DFT results

[r²SCAN+D3(BJ)+SOC] PtZn4Ag4 [Cm] (remark: doubtful: it includes the strain energy of another functional's geometry): enthalpy of mixing ΔH_mix from the I4/mmm end members PtZn8 and PtAg8 = -28.98 meV/atom